hexagonal VMoIr6 (space group P-6m2) by TASK -> mean density of states in a window of roughly ±0.4 eV centred on EF 0.511 states/eV per atom
AgCu9 (space group Cmmm) by r2SCAN -> mean density of states in a window of roughly ±0.4 eV centred on EF 0.270 states/eV per atom
orthorhombic Ba4Au3Al (space group Pmm2), neutral aluminum-on-gold antisite (site 2 of 3), 32-atom simulation cell by HSE06 -> mean density of states in a window of roughly ±0.4 eV centred on EF 0.677 states/eV per atom
trigonal Co12Al11CdSi6 (space group P31m) by r2SCAN+rVV10 -> mean density of states in a window of roughly ±0.4 eV centred on EF 0.585 states/eV per atom